Calculated properties

Q: What does PBEsol give for ScU3Re8 (space group P3m1)?
A: The ρ_calc is 17.82 g cm⁻³, the average nearest-neighbor distance is 2.696 Å, the lattice constant a is 5.373 Å, the lattice parameter c is 8.383 Å, the average distance from U to the nearest atom is 2.815 Å and the average distance from Sc to the nearest atom is 3.031 Å.

Task: estimate the r2SCAN result for Br2Cl4Rb2Sn (space group No. 139).
Answer: ρ_calc 3.502 g cm⁻³, average nearest-neighbor distance 2.760 Å, lattice constant a 7.350 Å, lattice parameter c 10.38 Å, average distance from Br to the nearest atom 2.604 Å and average distance from Cl to the nearest atom 2.456 Å

Task: estimate the PBEsol result for Li8O3S (space group No. 221).
Answer: ρ_calc 1.927 g cm⁻³, average nearest-neighbor distance 2.092 Å, lattice constant a 4.888 Å, average distance d_avg from S to the 8 nearest atoms 2.240 Å and average distance d_avg from O to the 8 nearest atoms 2.079 Å

Task: estimate the HSE06 result for Lu2Na2O3S (space group No. 5) (remark: doubtful: the cell's symmetry or starting geometry may have kept it from a lower structure).
Answer: ρ_calc 6.334 g cm⁻³, average nearest-neighbor distance 2.265 Å, average distance d_avg from O to the 5 nearest atoms 2.385 Å and average distance d_avg from S to the 5 nearest atoms 2.533 Å

Task: estimate the HSE06 result for Ag6BrClSe6Te2 (space group No. 160).
Answer: ρ_calc 5.337 g cm⁻³, average nearest-neighbor distance 2.588 Å, lattice constant a 8.201 Å, lattice parameter c 23.90 Å, average distance d_avg from Br to the 3 nearest atoms 2.772 Å and average distance d_avg from Cl to the 3 nearest atoms 2.641 Å

Q: What does HSE06+D3 give for Bi2Ga2Ge2SSe (space group No. 6)?
A: The ρ_calc is 6.020 g cm⁻³, the average nearest-neighbor distance is 2.498 Å, the average distance d_avg from Se to the 3 nearest atoms is 2.551 Å and the average distance d_avg from S to the 3 nearest atoms is 2.440 Å.

Q: What does r2SCAN give for BaSe3Sr3Te (space group No. 47)?
A: The ρ_calc is 4.655 g cm⁻³, the average nearest-neighbor distance is 3.201 Å, the lattice constant a is 4.574 Å, the unit cell dimension b is 6.507 Å, the lattice parameter c is 9.164 Å and the average distance d_avg from Ba to the 6 nearest atoms is 3.274 Å.

Task: estimate the r2SCAN result for the hafnium zirconium oxide HfZr5O6 (space group No. 189).
Answer: ρ_calc 7.885 g cm⁻³, average nearest-neighbor distance 2.170 Å, lattice constant a 5.277 Å, lattice parameter c 6.380 Å, average distance d_avg from Zr to the 3 nearest atoms 2.235 Å and average distance d_avg from Hf to the 3 nearest atoms 2.112 Å

Q: What does r2SCAN give for the yttrium scandium carbide Y2ScC (space group No. 15)?
A: The ρ_calc is 4.120 g cm⁻³, the average nearest-neighbor distance is 2.389 Å, the lattice constant a is 6.098 Å, the unit cell dimension b is 10.85 Å, the lattice parameter c is 6.111 Å and the angle between the a and c axes of the conventional cell is 110.6 °.

Task: estimate the r2SCAN result for the Sr-Y-Pt compound Sr4YPt4 (space group No. 12).
Answer: ρ_calc 8.104 g cm⁻³, average nearest-neighbor distance 2.944 Å, lattice constant a 11.50 Å, unit cell dimension b 4.142 Å, lattice parameter c 10.96 Å and angle between the a and c axes of the conventional cell 106.9 °

Task: estimate the rev-vdW-DF2 result for In2Sb4Se7Te (space group No. 6).
Answer: ρ_calc 6.107 g cm⁻³, average nearest-neighbor distance 2.875 Å, lattice constant a 7.154 Å, unit cell dimension b 4.144 Å, lattice parameter c 13.05 Å and angle between the a and c axes of the conventional cell 101.0 °

Task: estimate the PBEsol result for Ge2S8SiSn (space group No. 81).
Answer: ρ_calc 3.161 g cm⁻³, average nearest-neighbor distance 2.208 Å, lattice constant a 5.592 Å, lattice parameter c 9.213 Å and average distance d_avg from S to the 2 nearest atoms 2.258 Å